First-principles data

Crystal, Space group, Case, Functional, Remark, Result
ZrKRbCl₆, I4̄, -, PET-OMAD-S+D3(BJ) (machine-learned potential), -, C44 7.34 GPa; Poisson's ratio from the Hill-averaged bulk and shear moduli 0.332; longitudinal sound velocity vl (polycrystalline) 3.029 km/s; transverse sound velocity vt of the polycrystalline aggregate 1.520 km/s; θD^el 171.0 K
chalcopyrite TlAgTe₂, -, using the AgInTe₂ cell parameters, r2SCAN, -, C44 17.15 GPa; Poisson's ratio from the Hill-averaged bulk and shear moduli 0.380; longitudinal sound velocity vl (polycrystalline) 2.966 km/s; transverse sound velocity vt of the polycrystalline aggregate 1.307 km/s; θD^el 135.5 K
Sn₂Co₂Ba, I4/mmm, -, PET-OMat-S (machine-learned potential), -, C44 29.78 GPa; Poisson's ratio from the Hill-averaged bulk and shear moduli 0.306; longitudinal sound velocity vl (polycrystalline) 3.478 km/s; transverse sound velocity vt of the polycrystalline aggregate 1.839 km/s; θD^el 214.1 K
Mo₁₅Ta, Pm3̄m, -, r2SCAN, doubtful, C44 108.7 GPa